First-principles data

MACE-MPA-0+D3(BJ) (machine-learned potential) run on Sn2SiGeO6 [C2/m] finished: mean atomic volume = 13 A^3/atom
CHGNet 0.3.0 (machine-learned potential) run on MoW2Al3O12 [C2/m] finished: mean atomic volume = 11 A^3/atom